Simulation summary

| Crystal | System | Functional | Remark | IR band strength gained per cell, quoted for a single line with the same peak height [km/mol] |
|---|---|---|---|---|
| Ru(0001), with a quarter layer of O in hcp hollows (2×2) | gain peak (mostly the antisymmetric deformation of CH3 bonded to Pt) in the infrared difference spectrum (after less before, reacting groups only, field normal to the surface, 20 cm-1 line width) of the step Pt(MeCp)Me3 → Pt(MeCp)Me2* + Me*, 1.0 nm² cell | r2SCAN+rVV10 | not checked against measurements; the product may have lower forms | 2.5 |